Simulation summary

crystal & symmetry & case & method & result \\
\hline
Ga2Al2N3P & R3m, rhombohedral & substitutional scandium impurity at the aluminum site (ScAl) (3-fold site), 1 in 8 & DFT-HSE06 & DOS within ~0.4 eV of E_F 0.043 states/eV per atom \\
Cd2Hg2STe3 & R3m & (11-20) surface, 4.5 Å film & HSEsol & E_vac − E_CBM 3.57 eV \\